DFT results

According to vdW-DF3-opt1, a (11-20)-oriented Al2NiSr surface [No. 160] (thickness t = 4.2 Å) (remark: doubtful: it includes the strain energy of another functional's geometry) has a surface energy of 1.14 J/m2.
According to HSE06+D3, a sheet of ZrSn2Se6 [R-3] (3 layers) has a mean distance to the nearest neighbour of 2.694 Å, a height between the outermost atoms of 15.89 Å and a mean spacing of the layers of 6.379 Å.
According to r²SCAN+D3(BJ)-ATM, a neutral Si vacancy (site 9 of 9) in GeSi9C2 [Pmm2] (48-atom cell, from the pure elements) has a formation energy of 1.32 eV.
At the r²SCAN+rVV10 level, an As(Ge) center in zinc metagermanate ilmenite (1 out of 8) shows a calculated widest gap near the Fermi level of 2.510 eV and a calculated gap between filled and empty levels of 0.000 eV.
At the r²SCAN+SOC level, Pd5Se2 [No. 15] shows a density of states within about 0.4 eV of the Fermi level of 0.601 states/eV per atom.
According to HSE, a (1 1 0)-oriented AgNbHf2 surface [No. 123] (thickness t = 4.8 Å) (remark: doubtful: it includes the strain energy of another functional's geometry) has a surface energy of 1.87 J/m2.
At the GGA-PBEsol level, a (1 0 0)-oriented ZrCaP surface [No. 129] (thickness t = 14.4 Å) shows a work function of 3.43 eV.
At the SOGGA level, a (0001)-oriented Ni3Mg surface [No. 194] (thickness t = 4.1 Å) (remark: doubtful: it includes the strain energy of another functional's geometry) shows a surface energy of 1.81 J/m2.
According to HSE06+D3(BJ), NbS2 (niobium disulfide) [No. 8] has a density of states within about 0.4 eV of the Fermi level of 0.596 states/eV per atom.
According to SevenNet-l3i5+D3(BJ) (machine-learned potential), NiMg4O5 [No. 12] has a bulk modulus of 168 GPa.
According to GGA-PBEsol, a (0 0 1)-oriented Cr2Ti3N5 surface [No. 71] (thickness t = 14.6 Å) has a work function of 3.44 eV.
At the optPBE-vdW level, a neutral Se(Si) center in Y8Si3Te3Se [No. 166] (supercell of 30 atoms) shows a density of states within about 0.4 eV of the Fermi level of 0.430 states/eV per atom.